crystal; symmetry; system; functional; remark; result
Rh-In compound RhIn3; P42/mnm; relaxed using the r2SCAN functional; PBEsol + Boltzmann transport with a constant mean free path; "the same calculation in r2SCAN missed its lab check; a component's sign depends on the scattering that is assumed"; "ordinary weak-field Hall coefficient at 295 K (negative if electron-like) (field along a) 4.99 ×10⁻¹⁰ m³/C; ordinary weak-field Hall coefficient at 295 K (negative if electron-like) (field along c) -20.1 ×10⁻¹⁰ m³/C; ordinary weak-field Hall coefficient at 295 K (negative if electron-like) (averaged over directions) -3.37 ×10⁻¹⁰ m³/C"
copper cobalt sulfide (CuCo2S4); Fd-3m; relaxed using the r2SCAN functional; PBEsol + Boltzmann transport with a constant relaxation time; the same calculation in r2SCAN missed its lab check on Hall coefficients for a constant mean free path; ordinary weak-field Hall coefficient at 295 K (negative if electron-like) 2.39 ×10⁻¹⁰ m³/C
lithium titanium sulfide (LiTi3S6); P-3m1; relaxed using the r2SCAN functional; HSE06 + Boltzmann transport with a constant mean free path; "the same calculation in r2SCAN missed its lab check; without dispersion, so weakly bound layers or chains may lie too far apart; so anisotropic that a polycrystal's value can lie far from the mean; numerically unsure, as it hardly conducts in one direction"; "ordinary weak-field Hall coefficient at 295 K (negative if electron-like) (field along a) -7.35 ×10⁻¹⁰ m³/C; ordinary weak-field Hall coefficient at 295 K (negative if electron-like) (field along c) -8.97 ×10⁻¹⁰ m³/C; ordinary weak-field Hall coefficient at 295 K (negative if electron-like) (averaged over directions) -7.89 ×10⁻¹⁰ m³/C"
skutterudite LaPt4Ge12; -; relaxed using the r2SCAN functional; PBEsol + Boltzmann transport with a constant relaxation time; the same calculation in r2SCAN missed its lab check on Hall coefficients for a constant mean free path; ordinary weak-field Hall coefficient at 295 K (negative if electron-like) 1.32 ×10⁻¹⁰ m³/C
yttrium silver antimonide (YAgSb2); P4/nmm; relaxed using the r2SCAN functional; PBEsol + Boltzmann transport with a constant relaxation time; "the same calculation in r2SCAN missed its lab check on Hall coefficients for a constant mean free path; a component's sign depends on the scattering that is assumed; may not be converged; so anisotropic that a polycrystal's value can lie far from the mean"; "ordinary weak-field Hall coefficient at 295 K (negative if electron-like) (field along a) -12.4 ×10⁻¹⁰ m³/C; ordinary weak-field Hall coefficient at 295 K (negative if electron-like) (field along c) -0.564 ×10⁻¹⁰ m³/C; ordinary weak-field Hall coefficient at 295 K (negative if electron-like) (averaged over directions) -8.45 ×10⁻¹⁰ m³/C"
K-Au-In compound K3Au5In; Imma; r2SCAN cell and atomic positions, with b > c > a; PBEsol + Boltzmann transport with a constant relaxation time; the same calculation in r2SCAN missed its lab check on Hall coefficients for a constant mean free path; "ordinary weak-field Hall coefficient at 295 K (negative if electron-like) (field along a) -14.1 ×10⁻¹⁰ m³/C; ordinary weak-field Hall coefficient at 295 K (negative if electron-like) (field along b) -11.8 ×10⁻¹⁰ m³/C; ordinary weak-field Hall coefficient at 295 K (negative if electron-like) (field along c) -1.36 ×10⁻¹⁰ m³/C; ordinary weak-field Hall coefficient at 295 K (negative if electron-like) (averaged over directions) -9.07 ×10⁻¹⁰ m³/C"
platinum cadmium arsenide (Pt5CdAs); P4/mmm; relaxed using the r2SCAN functional; PBEsol + Boltzmann transport with a constant mean free path; the same calculation in r2SCAN missed its lab check; "ordinary weak-field Hall coefficient at 295 K (negative if electron-like) (field along a) 6.65 ×10⁻¹⁰ m³/C; ordinary weak-field Hall coefficient at 295 K (negative if electron-like) (field along c) 3.03 ×10⁻¹⁰ m³/C; ordinary weak-field Hall coefficient at 295 K (negative if electron-like) (averaged over directions) 5.44 ×10⁻¹⁰ m³/C"
ScRh3C; Pm-3m; r2SCAN structure; LAK + Boltzmann transport with a constant mean free path; "the same calculation in r2SCAN missed its lab check; its Fermi surface is small, so slight doping could change this greatly"; ordinary weak-field Hall coefficient at 295 K (negative if electron-like) -4.31 ×10⁻¹⁰ m³/C
Y-Mg-Al compound YMgAl; P-62m; relaxed using the r2SCAN functional; LAK + Boltzmann transport with a constant relaxation time; "the same calculation in r2SCAN missed its lab check on Hall coefficients for a constant mean free path; the mean Hall coefficient's sign depends on the scattering that is assumed; so anisotropic that a polycrystal's value can lie far from the mean"; "ordinary weak-field Hall coefficient at 295 K (negative if electron-like) (field along a) -8.58 ×10⁻¹⁰ m³/C; ordinary weak-field Hall coefficient at 295 K (negative if electron-like) (field along c) 80.3 ×10⁻¹⁰ m³/C; ordinary weak-field Hall coefficient at 295 K (negative if electron-like) (averaged over directions) 21.1 ×10⁻¹⁰ m³/C"
thallium copper sulfide (TlCu6S4); I4/mmm; relaxed using the r2SCAN functional; PBEsol + Boltzmann transport with a constant relaxation time; "the same calculation in r2SCAN missed its lab check on Hall coefficients for a constant mean free path; so anisotropic that a polycrystal's value can lie far from the mean"; "ordinary weak-field Hall coefficient at 295 K (negative if electron-like) (field along a) 2.77 ×10⁻¹⁰ m³/C; ordinary weak-field Hall coefficient at 295 K (negative if electron-like) (field along c) 4.68 ×10⁻¹⁰ m³/C; ordinary weak-field Hall coefficient at 295 K (negative if electron-like) (averaged over directions) 3.40 ×10⁻¹⁰ m³/C"
NaHg; Cmcm; r2SCAN structure, axes c < a < b; PBEsol + Boltzmann transport with a constant mean free path; "the same calculation in r2SCAN missed its lab check; so anisotropic that a polycrystal's value can lie far from the mean"; "ordinary weak-field Hall coefficient at 295 K (negative if electron-like) (field along a) -4.90 ×10⁻¹⁰ m³/C; ordinary weak-field Hall coefficient at 295 K (negative if electron-like) (field along b) -3.23 ×10⁻¹⁰ m³/C; ordinary weak-field Hall coefficient at 295 K (negative if electron-like) (field along c) -4.48 ×10⁻¹⁰ m³/C; ordinary weak-field Hall coefficient at 295 K (negative if electron-like) (averaged over directions) -4.20 ×10⁻¹⁰ m³/C"
barium zinc silicide (BaZn2Si2); I4/mmm; relaxed using the r2SCAN functional; PBEsol + Boltzmann transport with a constant relaxation time; "the same calculation in r2SCAN missed its lab check on Hall coefficients for a constant mean free path; a component's sign depends on the scattering that is assumed"; "ordinary weak-field Hall coefficient at 295 K (negative if electron-like) (field along a) 4.94 ×10⁻¹⁰ m³/C; ordinary weak-field Hall coefficient at 295 K (negative if electron-like) (field along c) -1.39 ×10⁻¹⁰ m³/C; ordinary weak-field Hall coefficient at 295 K (negative if electron-like) (averaged over directions) 2.83 ×10⁻¹⁰ m³/C"
Ca-Cd-Pb compound CaCdPb; P-62m; relaxed using the r2SCAN functional; r2SCAN with spin–orbit coupling + Boltzmann transport with a constant relaxation time; "the same calculation in r2SCAN missed its lab check on Hall coefficients for a constant mean free path; a component's sign depends on the scattering that is assumed"; "ordinary weak-field Hall coefficient at 295 K (negative if electron-like) (field along a) -9.71 ×10⁻¹⁰ m³/C; ordinary weak-field Hall coefficient at 295 K (negative if electron-like) (field along c) 2.62 ×10⁻¹⁰ m³/C; ordinary weak-field Hall coefficient at 295 K (negative if electron-like) (averaged over directions) -5.60 ×10⁻¹⁰ m³/C"
palladium boride (Pd2B); Pnnm; geometry optimized at the r²SCAN level, axis convention c < a < b; LAK + Boltzmann transport with a constant mean free path; "the same calculation in r2SCAN missed its lab check; so anisotropic that a polycrystal's value can lie far from the mean"; "ordinary weak-field Hall coefficient at 295 K (negative if electron-like) (field along a) 2.31 ×10⁻¹⁰ m³/C; ordinary weak-field Hall coefficient at 295 K (negative if electron-like) (field along b) -0.716 ×10⁻¹⁰ m³/C; ordinary weak-field Hall coefficient at 295 K (negative if electron-like) (field along c) 0.910 ×10⁻¹⁰ m³/C; ordinary weak-field Hall coefficient at 295 K (negative if electron-like) (averaged over directions) 0.833 ×10⁻¹⁰ m³/C"
YNiC2; Amm2; r2SCAN structure, axes a < b < c; r2SCAN with spin–orbit coupling + Boltzmann transport with a constant mean free path; "the same calculation in r2SCAN missed its lab check; the lattice has imaginary phonons at 295 K in one or more functionals; a component's sign depends on the scattering that is assumed; so anisotropic that a polycrystal's value can lie far from the mean"; "ordinary weak-field Hall coefficient at 295 K (negative if electron-like) (field along a) 18.1 ×10⁻¹⁰ m³/C; ordinary weak-field Hall coefficient at 295 K (negative if electron-like) (field along b) -2.28 ×10⁻¹⁰ m³/C; ordinary weak-field Hall coefficient at 295 K (negative if electron-like) (field along c) -0.988 ×10⁻¹⁰ m³/C; ordinary weak-field Hall coefficient at 295 K (negative if electron-like) (averaged over directions) 4.95 ×10⁻¹⁰ m³/C"
LuNi2B2C; I4/mmm; relaxed using the r2SCAN functional; r2SCAN + Boltzmann transport with a constant relaxation time; this method missed its lab check on Hall coefficients for a constant mean free path; "ordinary weak-field Hall coefficient at 295 K (negative if electron-like) (field along a) -1.44 ×10⁻¹⁰ m³/C; ordinary weak-field Hall coefficient at 295 K (negative if electron-like) (field along c) -1.57 ×10⁻¹⁰ m³/C; ordinary weak-field Hall coefficient at 295 K (negative if electron-like) (averaged over directions) -1.49 ×10⁻¹⁰ m³/C"
lanthanum nickel silicide (LaNiSi); I41md; relaxed using the r2SCAN functional; r2SCAN + Boltzmann transport with a constant mean free path; "this method missed its lab check; a component's sign depends on the scattering that is assumed"; "ordinary weak-field Hall coefficient at 295 K (negative if electron-like) (field along a) 2.92 ×10⁻¹⁰ m³/C; ordinary weak-field Hall coefficient at 295 K (negative if electron-like) (field along c) -1.15 ×10⁻¹⁰ m³/C; ordinary weak-field Hall coefficient at 295 K (negative if electron-like) (averaged over directions) 1.56 ×10⁻¹⁰ m³/C"
barium nitride (Ba2N); R-3m; relaxed using the r2SCAN functional; HSE06 + Boltzmann transport with a constant mean free path; "the same calculation in r2SCAN missed its lab check; without dispersion, so weakly bound layers or chains may lie too far apart; so anisotropic that a polycrystal's value can lie far from the mean; numerically unsure, as it hardly conducts in one direction"; "ordinary weak-field Hall coefficient at 295 K (negative if electron-like) (field along a) -4.83 ×10⁻¹⁰ m³/C; ordinary weak-field Hall coefficient at 295 K (negative if electron-like) (field along c) -6.39 ×10⁻¹⁰ m³/C; ordinary weak-field Hall coefficient at 295 K (negative if electron-like) (averaged over directions) -5.35 ×10⁻¹⁰ m³/C"
phi-AgIn2; I4/mcm; relaxed using the r2SCAN functional; HSE06 + Boltzmann transport with a constant mean free path; "the same calculation in r2SCAN missed its lab check; the mean Hall coefficient's sign depends on the scattering that is assumed"; "ordinary weak-field Hall coefficient at 295 K (negative if electron-like) (field along a) 0.619 ×10⁻¹⁰ m³/C; ordinary weak-field Hall coefficient at 295 K (negative if electron-like) (field along c) -0.282 ×10⁻¹⁰ m³/C; ordinary weak-field Hall coefficient at 295 K (negative if electron-like) (averaged over directions) 0.319 ×10⁻¹⁰ m³/C"
C15 LaPt2; -; relaxed using the r2SCAN functional; r2SCAN + Boltzmann transport with a constant relaxation time; this method missed its lab check on Hall coefficients for a constant mean free path; ordinary weak-field Hall coefficient at 295 K (negative if electron-like) 14.3 ×10⁻¹⁰ m³/C
La-Pd-Tl compound LaPdTl; P-62m; relaxed using the r2SCAN functional; HSE06 + Boltzmann transport with a constant relaxation time; "the same calculation in r2SCAN missed its lab check on Hall coefficients for a constant mean free path; so anisotropic that a polycrystal's value can lie far from the mean"; "ordinary weak-field Hall coefficient at 295 K (negative if electron-like) (field along a) 3.00 ×10⁻¹⁰ m³/C; ordinary weak-field Hall coefficient at 295 K (negative if electron-like) (field along c) 8.71 ×10⁻¹⁰ m³/C; ordinary weak-field Hall coefficient at 295 K (negative if electron-like) (averaged over directions) 4.90 ×10⁻¹⁰ m³/C"
platinum antimonide (Pt3Sb2); Ibam; geometry optimized at the r²SCAN level, axis convention c < a < b; r2SCAN with spin–orbit coupling + Boltzmann transport with a constant relaxation time; "the same calculation in r2SCAN missed its lab check on Hall coefficients for a constant mean free path; the mean Hall coefficient's sign depends on the scattering that is assumed"; "ordinary weak-field Hall coefficient at 295 K (negative if electron-like) (field along a) 4.58 ×10⁻¹⁰ m³/C; ordinary weak-field Hall coefficient at 295 K (negative if electron-like) (field along b) 4.02 ×10⁻¹⁰ m³/C; ordinary weak-field Hall coefficient at 295 K (negative if electron-like) (field along c) 1.50 ×10⁻¹⁰ m³/C; ordinary weak-field Hall coefficient at 295 K (negative if electron-like) (averaged over directions) 3.36 ×10⁻¹⁰ m³/C"
hcp Cs; -; relaxed using the r2SCAN functional; r2SCAN + Boltzmann transport with a constant relaxation time; this method missed its lab check on Hall coefficients for a constant mean free path; "ordinary weak-field Hall coefficient at 295 K (negative if electron-like) (field along a) -7.68 ×10⁻¹⁰ m³/C; ordinary weak-field Hall coefficient at 295 K (negative if electron-like) (field along c) -7.30 ×10⁻¹⁰ m³/C; ordinary weak-field Hall coefficient at 295 K (negative if electron-like) (averaged over directions) -7.55 ×10⁻¹⁰ m³/C"
ZrGa2-type Al2Ti; -; r2SCAN cell and atomic positions, with b > c > a; LAK + Boltzmann transport with a constant mean free path; the same calculation in r2SCAN missed its lab check; "ordinary weak-field Hall coefficient at 295 K (negative if electron-like) (field along a) -0.874 ×10⁻¹⁰ m³/C; ordinary weak-field Hall coefficient at 295 K (negative if electron-like) (field along b) -0.624 ×10⁻¹⁰ m³/C; ordinary weak-field Hall coefficient at 295 K (negative if electron-like) (field along c) 1.19 ×10⁻¹⁰ m³/C; ordinary weak-field Hall coefficient at 295 K (negative if electron-like) (averaged over directions) -0.103 ×10⁻¹⁰ m³/C"